First-principles data

[Quantum ESPRESSO (PBE, equivalent core)] −0.5% strained H-Si-Si(O)(O)-CH3 dimer structure: Si 2p shift of the left atom = 0.41 eV
[VASP (PBE, half hole)] −0.5% strained surface of H–Si–Si(O)–F dimers: Si 2p shift of the left atom = 0.05 eV, Si 2p shift of the right atom = 1.41 eV
[VASP (PBE, initial state)] H3CO–Si–Si(O)(O)–H surface dimer under −1% strain: Si 2p shift of the left atom = 0.47 eV, Si 2p shift of the right atom = 1.22 eV
[VASP (PBE, half hole)] Si(O)(O)–CH2–Si dimer structure capped with hydrogen at both ends: Si 2p shift of the left atom = 2.93 eV, Si 2p shift of the right atom = 0.79 eV
[VASP (PBE, initial state)] H3C–Si–O–Si(O)–CH3 dimers: Si 2p shift of the left atom = 0.43 eV, Si 2p shift of the right atom = 0.53 eV
[VASP (PBE, half hole)] H3CO–Si–Si–Cl dimers at +2% strain: Si 2p shift of the left atom = 0.75 eV
[Quantum ESPRESSO (PBE, equivalent core)] F–Si–O–Si(O)–NH2 dimer under −1% strain: Si 2p shift of the left atom = 2.18 eV, Si 2p shift of the right atom = 2.10 eV
[r²SCAN ΔSCF with a full core hole] ClSi–SiCl dimer structure: Si 2p shift of the left atom = 0.77 eV, Si 2p shift of the right atom = 0.77 eV